DFT results

r2SCAN+rVV10 run on Pm-3m PbTiO3(110) on I-42d CuGaSe2(110) finished: work of separation = 1.14 J/m², shortest distance across = 1.86 Å, interface dipole = -1.53 eV
r2SCAN+rVV10 run on I-4 Ti3Ge(101) on Pm-3m NdZn(110), fit 3 finished: work of separation = 2.43 J/m², shortest distance across = 2.43 Å, contact potential = 0.700 eV